AcAu2 [P6/mmm]
functional: PBE
cell volume per atom: 26.7 Å^3/atom

Cs5Al2F11 [P4/mmm]
functional: HSE06
calculated energy gap: 8.04 eV

Lu2S2Se [Immm]
functional: HSEsol
calculated smallest direct band-gap energy E_g,dir: 3.10 eV
mass per unit volume: 6.49 g/cm^3
ΔE vs. competing phases: 2 meV atom⁻¹

Cr2CuS4 [P21/c]
functional: PBE
maximum local magnetic moment: 2.68 μB
magnetisation μ_0M: 0.53 T
magnitude of the spin polarization at the Fermi level: 50 %
E(lowest non-FM order) − E(FM): 31 meV per magnetic atom
observed: Cr2CuS4 (spinel, Fd-3m): saturation moment per atom = 0.657 μB (4.5 K)

CCa2Si2W2 [I4/mmm]
functional: r2SCAN
magnetization M: 0.00 μB/atom

ThSi2-type BaGe2 [I41/amd]
functional: r2SCAN
magnetization M: 0.00 μB/atom

CoFe2MnSc2 [C2/m]
functional: r2SCAN
cell volume per atom: 14.9 Å^3/atom

F6HgSi2 [P21/c]
functional: r2SCAN+D4
magnetization M: 0.00 μB/atom

BrIN2Ti2 [P2/c]
functional: r2SCAN+rVV10
magnetization M: 0.00 μB/atom

F8PtRu [P-1]
functional: r2SCAN
magnetization M: 0.00 μB/atom

AuBr3Rb [C2/m]
functional: r2SCAN
E_f: -0.99 eV atom⁻¹

CsCl-type IrY
functional: PBE
bulk modulus B_0: 131 GPa